GGA-PBEsol run on CuSi2N3 (Cmc2_1), (110) face, 4.7 Å film finished: EA = 2.82 eV
revPBE run on SnGeTe2 (Cm), (010) surface, 12.9 Å film finished: EA = 3.83 eV